Calculated properties

[rev-vdW-DF2//r²SCAN+rVV10] bare Ru(0001), reaction Hf(NMe2)4 → C8H23HfN4* + H* (by C-H scission; Hf(NMe2)4 = tetrakis(dimethylamido)hafnium) at a full inhibitor layer of butyl(dimethylamino)dimethylsilane (bound by SiMe2(nBu)(NMe2) → SiC8H20N* + ½ H2; 1.9 per nm²), less one molecule per cell,, 1.57 nm² cell (remark: not checked against measurements; no path to this product was searched; the inhibitors move aside, over an unknown barrier): reaction energy to the adsorbed products, relative to the separated reactants = -2.22 eV
[HSE06-D3(BJ)//r²SCAN+rVV10] Cu2O(100) with 5.6 bridging OH/nm² (model of native copper oxide), reaction HfCl4 → HfCl4* (between the inhibitors) at a full inhibitor layer of 3-hexyne (bound by hexyne + H* → C6H11*; 2.8 per nm²), 1.43 nm² supercell (remark: not checked against measurements; a lower path may exist; the top may be a constrained point on the way into the layer): transition-state level, with the zero of energy at the separated reactants = -0.18 eV, energy barrier with respect to the adsorbed state = 1.21 eV
[transition-state theory on ωB97M-V//r²SCAN+rVV10] H–Si(110) (every top-layer Si singly H-terminated), GeCl4 adsorbed, 1.25 nm² supercell (remark: not checked against measurements): log10(k_des/s⁻¹) for molecular desorption at 150 °C = 12.5
[r²SCAN+rVV10] disordered RuO2 layer on Ru(0001), with 3.8 OH per nm² (a model of ruthenium's native oxide), reaction Mo(NtBu)2(NMe2)2 → Mo(NtBu)2(NMe2)* + NMe2* (Mo(NtBu)2(NMe2)2 = bis(tert-butylimido)bis(dimethylamido)molybdenum), 1.57 nm² cell (remark: one patch of a glass that a learned potential made): Bader net atomic charge of the reacting Ru at the saddle point = 1.47 e, Bader net atomic charge of the reacting Mo at the saddle point = 2.22 e, Bader net atomic charge of the reacting N at the saddle point = -1.02 e
[transition-state theory on optB88-vdW//r²SCAN+rVV10] amine-functionalized monoclinic HfO2(001) bearing 3.8 bridging NH2 and 3.8 bridging OH groups per square nanometer, reaction C4H9S* + H* → BuSH at a full inhibitor layer of butanethiol (bound by BuSH + NH2* → C4H9S* + NH3; 3.8 per nm²), 1.06 nm² supercell (remark: r2SCAN+rVV10 missed its lab check on layers' densities and losses; a lower path may exist; the slab has a lower form): Arrhenius parameter E_a for the forward rate constant at 250 °C = 0.81 eV, log10 of the forward rate coefficient in s⁻¹ at 250 °C = 5.8, log k_b (base 10, backward reaction, s⁻¹) at 250 °C = 7.8
[optB88-vdW//r²SCAN+rVV10] methylated amorphous SiO2 as a model for SiOCH, with 2.8 Si–CH3 nm⁻² and 1.4 OH nm⁻², reaction CoCp(CO)2 → Co(C5H5)(CO)* + CO (CoCp(CO)2 = dicarbonyl(cyclopentadienyl)cobalt) at a full inhibitor layer of acetic acid (bound by AcOH + OH* → C2H3O2* + H2O; 0.7 per nm²), 1.45 nm² supercell (remark: not checked against measurements; one patch of a glass that a learned potential made; the slab may have a lower form): transition-state level, with the zero of energy at the separated reactants = 1.27 eV, energy barrier with respect to the adsorbed state = 2.20 eV, ΔE‡ shift of the TS level by the inhibitor (inhibited − uninhibited, best site on each) = 0.25 eV, reaction energy to the adsorbed products, relative to the separated reactants = 1.10 eV, E(separated products) − E(separated reactants) = 1.43 eV
[transition-state theory on optB88-vdW//r²SCAN+rVV10] clean Cu(111) surface, HfCl4 adsorbed on a full inhibitor layer of acetic acid (bound by AcOH → C2H3O2* + ½ H2; 6.7 per nm²), 1.48 nm² supercell (remark: not checked against measurements; the inhibitors move aside, over an unknown barrier; with estimated vibrations): log10(k_des/s⁻¹) for molecular desorption at 250 °C = 8.4, log10(k_des/s⁻¹) for molecular desorption at 350 °C = 9.7
[transition-state theory on rev-vdW-DF2//r²SCAN+rVV10] clean (100) surface of TiN, (dimethylamino)dimethyl(octyl)silane adsorbed, 1.78 nm² supercell, gas pressure 10 Pa (remark: not checked against measurements; crowded by its periodic images): log10 θ_eq of the intact molecule at 250 °C, neglecting reactions = -3.0